Ca₄BiSeSI in I4̄m2, #119
functional: HSE06
remark: doubtful: the cell and its end members may not have kept one structure
Ca₄BiSe₂I–Ca₄BiS₂I mixing energy (I4/mmm endmembers as reference): -2.200 meV per atom